First-principles data

DFT-LDA run on tetragonal Li6VBr8 (space group I4/mmm), Te_Br (6-fold site), 1/16 substitution finished: unit-cell parameter a = 7.575 Å, length of lattice vector c = 10.77 Å, avg. dopant–NN distance (6 neighbors) = 2.679 Å, change in average atomic volume = 3.170 %
GGA-PBEsol run on trigonal AuCdSn2 (space group P-3m1) finished: heat of formation = -0.11 eV per atom
rev-vdW-DF2 run on trigonal ordered W0.5Mo0.5Se2 (space group P-3m1), As_Se (site 2 of 4), As doping level: 4.17% finished: unit-cell parameter a = 3.307 Å, length of lattice vector c = 25.91 Å, avg. dopant–NN distance (3 neighbors) = 2.545 Å, change in average atomic volume = -0.480 %
PBE0@PBE run on low cristobalite (silicon(IV) oxide), neutral H_i, periodic cell with 24 atoms finished: calculated largest energy gap near the Fermi level = 5.941 eV, calculated E_LUMO − E_HOMO = 5.941 eV, total spin magnetic moment of the cell = 1 Bohr magnetons, maximum atom-resolved spin moment = 0.263 Bohr magnetons; vs expt.: undoped SiO2 (phase not stated): band gap = 9.0 eV (300 K)
GGA-PBEsol run on ScBi3O4Se2 (space group Amm2) (remark: doubtful: the cell and its end members may not have kept one structure) finished: ΔE_mix vs. I4/mmm Bi2O2Se and I4/mmm Sc2O2Se = 28.25 meV per atom
PW91 run on TiSi (titanium monosilicide), (100)-cut slab, thickness ~10 Å, V replacing the outermost Si atoms finished: DOS within ~0.2 eV of E_F = 1.020 states/eV per atom
rVV10 run on Sn4Ge4Se7Te (space group Pm), neutral Se vacancy (site 7 of 7), 32-atom cell finished: mean outward displacement of first-shell atoms from the defect site = -0.123 Å, max. displacement of host atoms = 0.795 Å
GGA-PBEsol run on Nb3In (space group Pm-3n), Sn substituting for In, 1 in 8 finished: unit-cell parameter a = 5.257 Å, avg. dopant–NN distance (12 neighbors) = 2.930 Å, change in average atomic volume = 0.005 %
PET-OMat-S (machine-learned potential) run on trigonal InGaAlAs3 (space group P3m1), (11-20) surface plane, film thickness 6.2 Å finished: surface energy σ = 0.56 J/m²
rev-vdW-DF2 run on MnBi2S2Te2 (space group R3m) finished: unit-cell parameter a = 4.115 Å, length of lattice vector c = 38.80 Å, volumetric mass density = 6.935 g cm⁻³, average distance from each atom to its closest neighbor = 2.818 Å, mean interlayer spacing ⟨d⟩ = 12.93 Å
PBE+rVV10L run on VWSi4 (space group Cmmm), (010) surface, 11.7 Å film finished: work function = 4.40 eV
GGA-PBE run on HfZr (space group P-6m2), (11-20) surface, 6.4 Å film finished: surface energy σ = 1.76 J/m²
SevenNet-l3i5 (machine-learned potential) run on trigonal NiCuAl3 (space group P3m1), (11-20) surface plane, film thickness 4.1 Å finished: surface energy σ = 1.36 J/m²
r²SCAN run on tetragonal Zr2CrB2 (space group P4/mbm), vanadium at the Zr position, 1/12 substitution (remark: not the ground state; doubtful) finished: DOS within ~0.4 eV of E_F = 0.535 states/eV per atom, spin polarization P close to the Fermi level = -53.45 %, total spin magnetic moment of the cell = 9.315 Bohr magnetons, maximum atom-resolved spin moment = 1.906 Bohr magnetons
GGA-PBE run on Ta5Nb (space group P2/m), (100) surface, 11.4 Å film (remark: doubtful: it includes the strain energy of another functional's geometry) finished: surface energy σ = 2.74 J/m²
GGA-PBEsol run on monoclinic MnCoGe2 (space group C2/m), (100) surface plane, film thickness 5.5 Å finished: work function = 4.31 eV